Computed values

Within r2SCAN with HSE06 band edges, substitutional Tl on the Pb site in PX-phase PbTiO3 is found to have a (+1/−1) level relative to the valence band maximum of 1.13 eV and a (+1/−1) level's depth below the conduction band minimum of 2.38 eV.
Interstitial H in Sr2NdTaO6 [P21/c] (in the growth that favours it most) was studied in r2SCAN with HSE06 band edges, where its formation energy at the VBM for charge state +1 equals -1.96 eV and its formation energy at the VBM for charge state -1 equals 6.11 eV.
Within r2SCAN+rVV10, La3As2 [R-3m] is found to have a net magnetization of 0.0 μ_B/atom.
Within r2SCAN with HSE06 band edges, a Sn monovacancy in Cu2ZnSnSe3S [P1, #1] (in the growth regime where the defect forms most readily) (remark: further charges may be stable) is found to have a formation energy (EF = Eg/2) of 3.19 eV.
The (001) surface of Ge5Si11 [P1] (ending in half a plane of Ge over Si, Ge and Ge, from the bulk band edges) was studied in HSE06 hybrid DFT, where its ionization potential (IP) equals 5.1 eV.
O on F's site in Ag2Zr(SeO3)2F2 [Cmce] (site 8f at 0 0.09 0.12, in equilibrium with the phases into which the crystal would decompose) was studied in r2SCAN with HSE06 band edges (remark: further charges may be stable), where its formation energy at the VBM for charge state -1 equals 2.51 eV.
Within r2SCAN meta-GGA, an ErNiSi3(001) slab [Cmmm, #65] (NiSi2-terminated, with ErSi beneath) is found to have an electron work function of 5.2 eV.
P on the Se site in CdInPSe [R3m, #160] (in the growth regime where the defect forms most readily) was studied in r2SCAN+rVV10 with HSE06 band edges, where its formation energy at the VBM for charge state +1 equals 1.34 eV, its formation energy at the VBM for charge state 0 equals 1.25 eV and its formation energy at the VBM for charge state -1 equals 1.29 eV.